DFT results

Compound	Case	Method	Remark	Result
amorphous HfO₂ surface with an OH density of 6.7 nm⁻²	reaction O-H* + GaCl3 → O-GaCl2* + HCl, surface cell area 1.19 nm², p = 10 Pa	transition-state theory on optB88-vdW//r²SCAN+rVV10	r2SCAN+rVV10 missed its lab check on sticking probabilities; a lower path may exist; an upper limit; includes a surface proton's move; one patch of a glass that a learned potential made; the products lie above the transition state; the saddle covers only an earlier part of the step; with estimated vibrations	Arrhenius activation energy of the reaction from the adsorbed state (250 °C) 1.12 eV; log10 of the rate constant of the reaction from the adsorbed state in s⁻¹ (250 °C) 1.5
clean W(110) surface	reaction Hf(NMe2)4 → C8H23HfN4* + H* (by C-H scission; Hf(NMe2)4 = tetrakis(dimethylamido)hafnium) at a full inhibitor layer of (tert-butyl)(dimethylamino)dimethylsilane (bound by SiMe2(tBu)(NMe2) → SiC8H20N* + ½ H2; 2.0 per nm²), surface cell area 1.48 nm², p = 10 Pa	transition-state theory on rev-vdW-DF2//r²SCAN+rVV10	not checked against measurements; the inhibitors move aside, over an unknown barrier; with estimated vibrations	Arrhenius activation energy of the reaction from the adsorbed state (250 °C) 2.37 eV; log10 of the rate constant of the reaction from the adsorbed state in s⁻¹ (250 °C) -14.3; log10 of the reaction probability per collision (250 °C) -28.5
bare (100) face of TiN	reaction MoCl5 → MoCl4* + Cl* at a full inhibitor layer of benzoic acid (bound by PhCOOH → C7H5O2* + ½ H2; 5.6 per nm²), surface cell area 1.78 nm², p = 10 Pa	transition-state theory on r²SCAN+rVV10	not checked against measurements; a surface atom is drawn up, over an unknown barrier; each molecule is taken to wait as the bound ion; from a constrained structure, not a true saddle; the adsorbed precursor is ionized, so this holds only at about one per cell; with estimated vibrations	Arrhenius activation energy of the reaction from the adsorbed state (400 °C) 5.83 eV; log10 of the prefactor of the reaction from the adsorbed state in s⁻¹ (400 °C) 10.8; log10 of the rate constant of the reaction from the adsorbed state in s⁻¹ (400 °C) -32.9